Computed values

With r2SCAN+rVV10, we obtain for hexagonal ZnSe(10$\bar{1}$2) surface (P6$_{2}$22) a surface energy of 0.49 J/m^2. Experimentally, ZnSe (F-43m) has a surface energy of 0.6 J/m² ((110) face, fracture energy, fracture experiments).
Calculations on rhombohedral Sb$_{4}$Se$_{2}$S(0001) surface (R$\bar{3}$m) with r2SCAN+D4 yield a surface energy of 0.15 J/m^2.
With DFT-r2SCAN, we obtain for monoclinic Sc$_{4}$YLa$_{3}$O$_{12}$(100) surface (Pm) a surface energy of 1.38 J/m^2.
Calculations on the (001) surface of ZrWMo (Imma) with DFT-r2SCAN yield a surface energy of 3.07 J/m^2.
Calculations on orthorhombic MoW(201) surface (Cmmm) with DFT-r2SCAN yield a surface energy of 3.70 J/m^2.
Calculations on hexagonal Fe$_{2}$Ge(30$\bar{3}$2) surface (P$\bar{6}$2m) with DFT-r2SCAN yield a surface energy of 1.30 J/m^2.
With DFT-PBEsol, we obtain for the (321) surface of Ru3Ge7 (Im-3m) a surface energy of 1.49 J/m^2.
With DFT-r2SCAN, we obtain for the (30-32) surface of CaLa2Cu6 (P6/mmm) a surface energy of 1.01 J/m^2.
With DFT-r2SCAN, we obtain for wurtzite MgSe(11$\bar{2}$0) surface (P6$_{3}$mc) a surface energy of 0.51 J/m^2.
With DFT-r2SCAN, we obtain for the (0001) surface of PbSc3N2 (P63/mmc) a surface energy of 1.67 J/m^2.
With r2SCAN+rVV10, we obtain for monoclinic CuRbBr$_{2}$(11$\bar{1}$) surface (C2/c) a surface energy of 0.26 J/m^2.
Calculations on monoclinic Mg$_{6}$Se$_{5}$S(131) surface (C2/m) with DFT-r2SCAN yield a surface energy of 0.40 J/m^2.